First-principles data

Q: What does PBE+D3(BJ) give for Cd₃Bi₂S₂Cl₈ (C2/m, no. 12)?
A: The computed electronic band gap is 2.71 eV.

Q: What does PET-MAD-S 1.6 (machine-learned potential) give for B20 CoSi (P2₁3, no. 198) (P = 12 GPa)?
A: The average volume per atom is 10.0 Å³ per atom.

Q: What does DFT-PBE give for ordered Hf₀.₅Zr₀.₅N (P6̄m2, no. 187)?
A: The unit-cell edge length a is 3.174 Å, the length of lattice vector c is 5.471 Å, the ρ is 10.36 g cm⁻³, the average nearest-neighbour interatomic distance is 2.281 Å, the minimum first-shell coordination distance d_min of N is 2.275 Å and the distance from N to its farthest first-shell neighbor is 2.298 Å.

Q: What does B3LYP give for GaN?
A: The computed Eg (direct) is 3.371 eV.
Measurements on it find a band gap of 3.4 eV (wurtzite, at Γ).